formula & symmetry & system & theory & remark & result \\
\hline
hexagonal AlN & No. 186 & brittle cleavage along a (10-10) sheet of Sc solutes occupying Al lattice sites, hexagonal wurtzite, scandium at 1.62 atoms per nm² or 1 per 4 primitive cells in the plane, uncharged cell, split between atomic planes 1.79 Å apart exposing Al and N on both surfaces, Sc on the relaxed free surface after separation & DFT (r2SCAN) & may depend on the slab's thickness; may be a surface state & vacuum-referenced binding energy of the highest occupied state of the Sc-bearing face 4.91 eV \\
Co (0001), bare & - & reaction HfCl4 → HfCl3* + Cl*, cell footprint 0.84 nm² & r²SCAN+rVV10 & this method missed its lab check on barriers & activation barrier from the adsorbed state 0.13 eV; ΔETS (vs. separated reactants) -2.07 eV \\
Pca2₁ ZrO2 with Y on 6.25% and Ta on 6.25% of the cation sites & - & stress-free, one Zr28Y2Ta2O64 SQS, monodomain, 1 = long axis, 3 = polarization direction with fluorite as the nonpolar reference & DFT (r2SCAN) & not checked against measurements & piezoelectric stress coefficient e33 -1.53 C m⁻²; piezoelectric stress coefficient e31 -2.06 C m⁻²; piezoelectric stress coefficient e32 -1.88 C m⁻²; piezoelectric stress coefficient e15 -0.31 C m⁻²; piezoelectric stress coefficient e24 0.76 C m⁻² \\
(-111)-oriented monoclinic HfO2 after surface hydroxylation (2.3 × 10¹⁴ terminal and 2.3 × 10¹⁴ bridging OH groups/cm²) & - & surface Hf atom (bonded to 6 O, and to N of the adsorbate; 1.6 Å below the adsorbate-free surface's top heavy atom) beside intact adsorbed pyridine, adsorbed at an areal density of 0.76/nm² & r²SCAN ΔSCF on r²SCAN+rVV10 geometries & its lab check passed, but had no case like this; its calibration, in a metal, may not carry over; less sure for a transition metal in a compound & Hf 4f7/2 core ionization energy (relative to the vacuum level of the surface with no adsorbate, calibrated using one experimental peak) 21.53 eV \\
amorphous Si:H at 10 at.% H concentration (cell composition H12Si108) & - & one Ar atom, diffusion bottleneck of a single cell, 12-atom Si ring, center 2.18 Å from the nearest atom of the guest-free host, shortest contact d(Ar–Si) = 2.61 Å & transition-state theory on r²SCAN+rVV10 & not checked against measurements; a learned potential made the glass; uncertain by an order of magnitude or more; a real film may be far more permeable & cell-specific log10 permeability (mol/(m s Pa), dilute gas, T = 25 °C) -103.8; cell-specific log10 permeability (mol/(m s Pa), dilute gas, T = 200 °C) -70.8; cell-specific log10 permeability (mol/(m s Pa), dilute gas, T = 400 °C) -54.1 \\
clean C54-TiSi2(001) & - & tetrakis(dimethylamido)hafnium adsorbed on a full inhibitor layer of pyridine (bound by pyridine → C5H4N* + H*; 3.8 per nm²), cell footprint 1.57 nm² & r²SCAN+rVV10 & not checked against measurements; the slab has a lower form & adsorption energy of the intact molecule, negative when bound -0.74 eV \\
amorphous Si3N4 with 4.3 NH2 and 4.3 NH per 100 Å² of surface & - & reaction [CH3O3S]* + MoCl5 → Cl* + [CH3O3S]MoCl4 at a full inhibitor layer of methanesulfonic acid (bound by MeSO3H + NH2* → CH3SO3* + NH3; 3.4 per nm²), 1.16 nm² supercell, gas pressure 10 Pa & transition-state theory on optB88-vdW//r²SCAN+rVV10 & not checked against measurements; its edge-sharing tetrahedra may be unusually reactive; one patch of a glass that a learned potential made; the slab has a lower form; with estimated vibrations & log10 of the net turnover frequency in s⁻¹ at 250 °C, neglecting competing reactions -14.7; log10 of the net turnover frequency in s⁻¹ at 400 °C, neglecting competing reactions -11.9; log10 of the net turnover frequency in s⁻¹ at 550 °C, neglecting competing reactions -10.1 \\
Si(110), with one H on each top Si atom & - & reaction Si-H* + SiCl4 → Si-Cl* + SiHCl3, 1.25 nm² cell, gas at 10 Pa & transition-state theory on ωB97M-V//r²SCAN+rVV10 & r2SCAN+rVV10 missed its lab check on sticking probabilities & log10 of the net turnover frequency in s⁻¹ at 150 °C, neglecting competing reactions -21.5; log10 of the net turnover frequency in s⁻¹ at 250 °C, neglecting competing reactions -17.4; log10 of the net turnover frequency in s⁻¹ at 350 °C, neglecting competing reactions -14.5; log10 of the net turnover frequency in s⁻¹ at 450 °C, neglecting competing reactions -12.4 \\
gas-phase reaction TiCl3(O2CH) → TiCl3 + O2CH & - & - & a collision-limit estimate on ωB97M-V//PBE0-D3(BJ) & not checked against measurements & maximum possible log10 k∞ at 200 °C, k∞ in s⁻¹ -21.4; maximum possible log10 k∞ at 300 °C, k∞ in s⁻¹ -14.3; maximum possible log10 k∞ at 400 °C, k∞ in s⁻¹ -9.4 \\
interstitial N in a stack of monoclinic HfO2(001) between TaC(001) electrodes & - & 2.0 Å from the electrode's outer plane at interface 1, 7.5×10¹³ per cm² & hybrid DFT (HSE06) & one site in one model; the defect moves or rebonds away from this site & Bader electron transfer from the defect to the electrode -1.29; Q_Bader(N) -1.66 e \\
L21 InNi2Zr & - & r²SCAN geometry & LAK + Boltzmann transport with a constant mean free path & the same calculation in r2SCAN missed its lab check; the mean Hall coefficient's sign depends on the scattering that is assumed & low-field Hall coefficient R0 at T = 295 K -0.042 ×10⁻¹⁰ m³/C \\
CH2NH adsorbed on Ni/Si-terminated NiSi(111) & - & - & detailed balance with unit sticking on rev-vdW-DF2 & this method missed its lab check on binding energies & log10 of the rate constant for desorption in s⁻¹ at 200 °C -7.0; log10 of the rate constant for desorption in s⁻¹ at 300 °C -2.6; log10 of the rate constant for desorption in s⁻¹ at 400 °C 0.4 \\
Si dangling orbital (•Si≡Ge2Si) in the near-interface region of HfO2/SiO2 on (001)-oriented Si0.75Ge0.25 strained to the Si lattice & - & 0.6 Å into the Si0.75Ge0.25 from interface 4, the lower (001) face of Si0.75Ge0.25 against SiO2, total charge 0, reaction: Si-H → bare Si + H in a nearby bond & DFT (r2SCAN) & one path at one site in one model; the same calculation in HSE06 missed its lab check & forward activation energy 2.52 eV; reverse reaction barrier 0.83 eV; energy change of the reaction (products minus reactants) 1.69 eV \\
H at an interstitial site in amorphous In-Zn oxide (In:Zn = 1:1 at. ratio) & - & H attached to both Zn (1.65 Å) and In (2.02 Å), 2.73 Å from the closest O, charge state q = -1 & DFT (r2SCAN) & a learned potential made the glass; this method's wavenumbers just missed their lab check & highest harmonic vibrational frequency of H 1495 cm⁻¹; net charge on H by Bader partitioning -0.45 e \\
product-side complex on the gas-phase ligand-exchange pathway from BCl3 + AlH(CH3)2 to BHCl2 + Al(CH3)2Cl & - & spin multiplicity 1 & PW6B95-D3(BJ)//ωB97X-D3(BJ) & not checked against measurements & H − H(separated reactants) at 298 K -150.3 kJ/mol \\
the aqueous cleavage of the Ge-H bond of GeH(GeH3)2-H (a cluster model of germanium) by HF & - & 1 further explicit water, etchant at 1 mol/L, direct path with no adduct & PBE0-D3(BJ)/SMD//B3LYP-D4 & this method missed its lab check; ωB97M-V's barriers for Ge and SiGe are far above those from measured etch rates & effective activation Gibbs energy at 25 °C (maximum rise above the lowest preceding minimum, reactants included) 168.4 kJ/mol; log10 k (Eyring, per bond, k in s⁻¹, 25 °C, 1 M etchant) -16.7 \\